DFT results

Q: What does r2SCAN+rVV10 give for tetragonal FeK2O6Ti [P4mm, #99]?
A: The DOS within ~0.4 eV of E_F is 0.130 states/eV per atom, the spin polarization P close to the Fermi level is 23.02 % and the largest local spin magnetic moment μ_spin is 2.116 μ_B.

Q: What does HSE06 give for a Ga_{Ge} center in monoclinic GeK3Se3 [C2/m, #12] (1/4 substitution) (remark: doubtful)?
A: The total magnetic moment per cell is 1 μ_B.

Q: What does PET-OMat-S (machine-learned potential) give for ZrVMoGe2 [Pmc21]?
A: The mean atomic volume is 16.4 Å3/atom.

Task: estimate the EV93 result for the (100) monoclinic Al8W3 surface [C2/m, #12] (13.4 Å thick film).
Answer: vacuum work function 3.86 eV

Task: estimate the r²SCAN result for the (11-20) rhombohedral Al3In2P3Sb2 surface [R3m, #160] (6.2 Å thick film).
Answer: calculated lowest direct band-gap energy E_dir 0.491 eV

Task: estimate the r²SCAN result for a Cl_{S} center (2-fold site) in monoclinic AlInS2 [C2/m, #12] (1/16 substitution).
Answer: substitutional energy -0.30 eV

Q: What does PBEsol give for Ge substituting for Al in AlVO4 [P2/c] (1 in 4)?
A: The total magnetic moment per cell is 1 μ_B and the largest local spin magnetic moment μ_spin is 0.350 μ_B.

Task: estimate the HSE12s result for a Sc_{Zn}^{0} center in hexagonal Pt2ScZn3 [P6/mmm, #191] (36 atoms per supercell).
Answer: DOS within ~0.4 eV of E_F 0.408 states/eV per atom

Task: estimate the PBEsol result for the (001) triclinic P3Ru surface [P-1, #2] (3.6 Å thick film).
Answer: surface energy σ 1.54 J/m2

Task: estimate the LDA result for tetragonal CoNi2Pd [P4/mmm, #123].
Answer: magnetization M 0.78 Bohr magnetons per atom

Task: estimate the PET-OMAD-S (machine-learned potential) result for hexagonal CuGeTi [P6_3mc, #186].
Answer: isotropic shear modulus μ (Hill approximation) 75.47 GPa, Hill-averaged Young's modulus 190.8 GPa, elastic stiffness coefficient c11 253.4 GPa, elastic stiffness coefficient c12 110.4 GPa, elastic stiffness coefficient c13 79.13 GPa and elastic stiffness coefficient c33 190.4 GPa

Task: estimate the HSE06 result for Y3Pt2Si3 [Cmcm].
Answer: calculated energy band gap 0.00 eV

Task: estimate the r2SCAN-L result for a Sc_{Ta} center in monoclinic MoTaW4 [P2_1/m, #11] (1/4 substitution).
Answer: DOS within ~0.4 eV of E_F 0.463 states/eV per atom

Task: estimate the r²SCAN result for a P_{As} center in monoclinic AlAsIn3N3 [Pm, #6] (1/4 substitution) (remark: doubtful: the cells may differ in a second way, such as a distortion that only some of them made, so their differences needn't come from the stated change).
Answer: unit-cell parameter a 5.634 Å, cell length b 3.625 Å, c 6.712 Å, average of the 4 shortest interatomic distances from the doping site 2.460 Å and ΔV/V (per-atom volumes) -2.341 %

Q: What does r²SCAN give for a P_{Te} center (next to 6 Ca) in trigonal Ca2SrTe3 [P-3m1, #164] (x_P = 16.7%) (remark: doubtful: differences from other cells or methods may come from unequal k-meshes, smearings or other settings)?
A: The largest local spin magnetic moment μ_spin is 0.615 μ_B.

Q: What does LDA give for a N_{As}^{0} center (site 2 of 3) in rhombohedral As7Ga8N [R3, #146] (32-atom supercell, elemental reference states) (remark: doubtful: it includes the strain energy of another functional's geometry)?
A: The energy of formation is 0.08 eV.

Task: estimate the r²SCAN result for Pt substituting for Mo (site 2 of 2) in MoN [P63/mmc] (1 in 16).
Answer: substitutional energy 4.47 eV

Task: estimate the MACE-MPA-0 (machine-learned potential) result for the (010) oP10-B4Fe surface (10.5 Å thick film).
Answer: surface energy σ 3.07 J/m2

Task: estimate the LDA result for tetragonal Ir4Pd5 [I4/mmm, #139].
Answer: DOS within ~0.4 eV of E_F 1.426 states/eV per atom

Task: estimate the optB88-vdW result for a Cd_{Ga} center in hexagonal Ga2Hf6Ru [P-62m, #189] (1/6 substitution).
Answer: DOS within ~0.4 eV of E_F 1.033 states/eV per atom

Q: What does SG4 give for a Sn_{Ga}^{0} center (site 3 of 4) in tetragonal AgCa2Ga6Sn [P-4m2, #115] (30 atoms per supercell)?
A: The DOS within ~0.4 eV of E_F is 0.281 states/eV per atom.

Q: What does r²SCAN give for orthorhombic Ge3Ni4Pd4Sn [Fmm2, #42]?
A: The density is 9.767 g/cc, the mean nearest-neighbor separation is 2.420 Å, the unit-cell parameter a is 7.310 Å, the cell length b is 7.330 Å, the c is 12.66 Å and the mean separation ⟨d⟩ between tin and its 9 closest neighbors is 2.590 Å.

Task: estimate the r2SCAN+D3(BJ) result for monoclinic Hf4S8Se2V [Cm, #8].
Answer: average spacing between adjacent layers 5.919 Å

Task: estimate the r²SCAN result for the (11-20) surface of BaMoF6 [R-3] (15.9 Å film).
Answer: magnetization M 0.25 Bohr magnetons per atom